First-principles data

crystal & case & functional & remark & energy of the proposed path's top above the adsorbed reactant [eV] \\
\hline
Al(CH₃CH(CH₂)CH₃)(Cp)(ads) → Al(CH₃CH(CH₂)CH₃)(ads) + Cp(ads) on NiAl(100) (Al termination) & - & r2SCAN+rVV10//rev-vdW-DF2 & the same calculation in rev-vdW-DF2 missed its lab check; an adsorbate's ring lies on the surface, and has nearly left its metal; no saddle, as the path falls straight to the products & 0.07 \\
the reaction Ir(CH2CHCH2)3* → Ir(CH2CHCH2)2* + CH2CHCH2* on Ir(111) precovered with 5.6 NH per nm² & 1.61 nm² cell & RPBE//rev-vdW-DF2 & the layer has a lower arrangement that the search missed; the search may have missed a lower arrangement of the layer; no saddle, and the path may rise further; the reactant is unbound in this method, so this means little & 1.35 \\
MoO₂F₂(ads) → MoO₂F(ads) + F(ads) on Mo(110) at a Si precoverage of 10.7 nm⁻² & 1.12 nm² cell & rev-vdW-DF2 & this method missed its lab check on clean surfaces' barriers; the surface itself rearranges; an adsorbed state may be short-lived; no saddle, as the path falls straight to the products & 0.07 \\
reaction Ru(cymene)(chd)* → Ru(chd)* + cymene* on Ru(10-15) precovered with 11.8 H per nm² & 1.69 nm² cell, chd: 1,3-cyclohexadiene, cymene: p-cymene & r2SCAN+rVV10//rev-vdW-DF2 & the same calculation in rev-vdW-DF2 missed its lab check on clean surfaces' barriers; an adsorbate's ring lies on the surface, and has nearly left its metal; an adsorbed state may be short-lived; it may split as it lands; the barrier may be far too high, as the path may not begin at the reactant's lowest pose; the barrier may be far too high, as the top wasn't joined to the reactant; no saddle, as the path falls straight to the products & 0.58 \\